Calculated properties

NiPdO2 (I4122) by DFT-LDA (remark: doubtful: it includes the strain energy of another functional's geometry) => ΔH_mix relative to PdO (P42/mmc) and NiO (P42/mmc) 23.35 meV atom⁻¹